Simulation summary

According to Meep, on r2SCAN+U with the gap of HSE06, monoclinic V₂O₃ has a wire-grid polarisation extinction ratio for 365 nm light of 7.9 dB and a transmission of the wire grid at 365 nm of 78 %.